Simulation summary

IrRhNi$_2$Al$_4$ (R-3m)
functional: PET-OMat-S (machine-learned potential)
formation energy: -0.8 eV per atom

Cs$_3$TaSe$_4$ (I-42m)
functional: DFT-PBEsol
formation energy: -1.0 eV per atom